Simulation summary

DFT (PBE) run on trigonal Ga₂CO (P3m1), at 10 gigapascals finished: relative volume change = -6.581 %